When a metal with a share of the trapped electrons at an O vacancy holding one H (charge -1; with two electrons trapped on metals) in amorphous In-Ga-Zn-O (In:Ga:Zn = 4:2:3) is calculated with HSE06 on r2SCAN geometries (remark: such values missed their lab check; a learned potential made the glass; most sites may ionize in a larger cell; most sites are probably less stable than at charge +1), the arithmetic mean of the unsigned ⁶⁷Zn quadrupole couplings C_Q (eQV_zz/h) at 4 such zinc sites is 18.0 MHz, the minimum absolute nuclear quadrupole coupling constant C_Q of zinc-67 among 4 sites where that atom is zinc is 13.5 MHz, the 4-site maximum of the magnitude of C_Q = eQV_zz/h for Zn-67 where the atom in question is Zn is 27.3 MHz and the 1σ spread in the magnitude of C_Q(⁶⁷Zn) across 4 Zn sites is 6.3 MHz.

When the metal atom (of those within 4 Å) whose 1s level changes most at interstitial H (charge +1) in low-density a-InGaZnO4 (ρ = 5.53 g/cm³) is calculated with HSE06 on r2SCAN geometries (remark: such values missed their lab check; a learned potential made the glass; some sites aren't minima in HSE06; some sites include a lasting rearrangement of the glass), the arithmetic mean of the unsigned ⁶⁷Zn quadrupole couplings C_Q (eQV_zz/h) at 11 such zinc sites is 27.8 MHz, the minimum absolute nuclear quadrupole coupling constant C_Q of zinc-67 among 11 sites where that atom is zinc is 10.9 MHz, the 11-site maximum of the magnitude of C_Q = eQV_zz/h for Zn-67 where the atom in question is Zn is 56.2 MHz and the 1σ spread in the magnitude of C_Q(⁶⁷Zn) across 11 Zn sites is 12.3 MHz.